Computed values

We ran a mean-field microkinetic model on r²SCAN+rVV10//rev-vdW-DF2 (worse than guessing on published processes) on Mo-on-Mo(110) thermal ALD with a Mo(C5H5)(allyl)(CO)2 dose ahead of each NH3 dose (doses: 10 Pa for 2 s then 100 Pa for 10 s, with 5 s purges) (remark: this model missed its lab check; the precursor already loosens a ligand as it lands; the model has no sink for the precursor's carbon, so any that stays limits growth; no growth of Mo, with solid C favoured; that may be false, as this functional puts deposition too far uphill) and found that its net Mo growth per cycle (100 °C) is 0.00 atoms/nm², its net Mo growth per cycle (200 °C) is 0.00 atoms/nm², its net Mo growth per cycle (300 °C) is 0.00 atoms/nm² and its net Mo growth per cycle (400 °C) is 0.00 atoms/nm².